Computed values

At the PBEsol on HSE06 geometries level, Taᵢ in α-alumina (charge +1, spin 1, about S6 symmetry, nucleus: O with 4 Al at 1.82 to 1.98 Å, 4.48 Å from the atom with the most spin, mean of 6 alike) shows an a_iso(¹⁷O) of -0.68 MHz, an anisotropic ¹⁷O hyperfine coupling constant b (A∥ = a + 2b) of -0.17 MHz, an oxygen-17 quadrupole coupling constant (QCC) of 2.05 MHz and an atomic spin population (Voronoi partitioning) of 0.001 electrons.